- oxygen vacancy, amorphous InGaZnO4, 3 K/ps cooling, 168-atom cell, configuration 5, Fermi energy at the conduction band edge, ½O2 reference: DD-PBE0 (remark: a learned potential made the glass; not checked against measurements) sum of the lowest formation energy and the long-range migration barrier, charge +2 4.57 eV